Simulation summary

ScTeH (P-6m2)
functional: LDA
lowest optical phonon frequency at Γ (imaginary shown as negative): 226.4 1/cm

Nb₂Ni (No. 140), under biaxial strain of +1.6% in the (100) plane
functional: PBEsol
lowest optical phonon frequency at Γ (imaginary shown as negative): 98.10 1/cm

TaRh₃ (No. 194), fixed WRh₃ cell
functional: HSE06
lowest optical phonon frequency at Γ (imaginary shown as negative): 109.5 1/cm

WC-type RuB, under biaxial strain of +1% in the (10-10) plane
functional: r2SCAN
lowest optical phonon frequency at Γ (imaginary shown as negative): 513.1 1/cm

Sr2Ca2Ru4SiGe3 (I4mm)
functional: PBEsol
lowest optical phonon frequency at Γ (imaginary shown as negative): 99.57 1/cm

InAsS (No. 11), +0.8% axial strain in the [100] direction
functional: PBEsol
lowest optical phonon frequency at Γ (imaginary shown as negative): 25.25 1/cm

Ta₃VRh₄ (No. 139)
functional: PBEsol
lowest optical phonon frequency at Γ (imaginary shown as negative): 77.13 1/cm

Na2SnF6 (P-31m)
functional: r2SCAN
lowest optical phonon frequency at Γ (imaginary shown as negative): 72.60 1/cm
mean high-frequency relative permittivity: 1.957
orientationally averaged refractive index in the long-wavelength limit: 1.399
refractive index difference n_e − n_o: 0.002

ScPd₂Zn₂ (No. 164)
functional: HSE06
lowest optical phonon frequency at Γ (imaginary shown as negative): 92.72 1/cm

IO₂F (No. 9)
functional: r2SCAN+D3(BJ)
remark: doubtful: it relaxed to a cell whose proportions differ from the given one's by over 8%
lowest optical phonon frequency at Γ (imaginary shown as negative): 90.95 1/cm

YAlF₆ (No. 225), +3% biaxial (001) strain at constant perpendicular cell length
functional: r2SCAN
lowest optical phonon frequency at Γ (imaginary shown as negative): 70.33 1/cm
mean high-frequency relative permittivity: 1.871
orientationally averaged refractive index in the long-wavelength limit: 1.368
refractive index difference n_e − n_o: -0.003

InAl2As3 (Imm2)
functional: PBEsol
lowest optical phonon frequency at Γ (imaginary shown as negative): 64.90 1/cm
mean phonon thermal conductivity κ_ph at a temperature of 300 K: 20.44 W/mK
κ_l,avg (300 K, no isotope scattering): 20.48 W/mK

BaCdH₂O₂F₂ (No. 6)
functional: r2SCAN+D3(BJ)-ATM
lowest optical phonon frequency at Γ (imaginary shown as negative): 53.07 1/cm
mean high-frequency relative permittivity: 2.633
orientationally averaged refractive index in the long-wavelength limit: 1.623

PtN₂ (No. 205), +1.5% axial strain in the [001] direction
functional: r2SCAN
lowest optical phonon frequency at Γ (imaginary shown as negative): 176.2 1/cm
mean high-frequency relative permittivity: 18.63
orientationally averaged refractive index in the long-wavelength limit: 4.316

ordered ZnCl₁.₅Br₀.₅ (No. 25)
functional: HSE06+D3(BJ)
lowest optical phonon frequency at Γ (imaginary shown as negative): 35.98 1/cm

HfZrAg (No. 129)
functional: MACE-MPA-0 (machine-learned potential)
lowest optical phonon frequency at Γ (imaginary shown as negative): 62.43 1/cm

ordered Cs₀.₅K₀.₅MgSb₀.₂₅As₀.₇₅ (No. 107), under biaxial strain of -1.5% in the (001) plane
functional: PET-OMAD-S (machine-learned potential)
lowest optical phonon frequency at Γ (imaginary shown as negative): 53.27 1/cm

La₂Rh (No. 166), under biaxial strain of -0.8% in the (0001) plane
functional: PET-MAD-S 1.6 (machine-learned potential)
lowest optical phonon frequency at Γ (imaginary shown as negative): 72.01 1/cm

TaTiSiC₃ (No. 156)
functional: PBEsol
lowest optical phonon frequency at Γ (imaginary shown as negative): 79.28 1/cm

Pt₄Cu (No. 87)
functional: PBEsol
lowest optical phonon frequency at Γ (imaginary shown as negative): 103.7 1/cm

Zr3AgZn2 (P4/mmm)
functional: PET-MAD-S 1.6 (machine-learned potential)
lowest optical phonon frequency at Γ (imaginary shown as negative): 81.71 1/cm

Au₂GeSb (No. 166)
functional: PBEsol
lowest optical phonon frequency at Γ (imaginary shown as negative): 85.28 1/cm

Zr2CoRh (P4/mmm)
functional: HSE06
lowest optical phonon frequency at Γ (imaginary shown as negative): 106.5 1/cm

CaGeTe₂ (No. 166), P = 2 GPa
functional: PBEsol
lowest optical phonon frequency at Γ (imaginary shown as negative): 89.07 1/cm
mean high-frequency relative permittivity: 14.07
orientationally averaged refractive index in the long-wavelength limit: 3.751